DFT results

PBEsol predicts that the (110) facet of zincblende CdS (10.4 Å film) has a valence band maximum below the vacuum level of 5.9 eV. Experimentally, CdS (phase not stated) has an ionisation energy of 6.7 eV (single crystal, (110) face, 1x1 surface).
r2SCAN predicts that the (100) surface of TaAsP (C2/m) (8.0 Å film) has a surface energy σ of 1.5 J/m².